Computed values

According to PBEsol, monoclinic Zr3Ni2Si4 (space group C2/m, #12) has a bulk modulus of 168 GPa.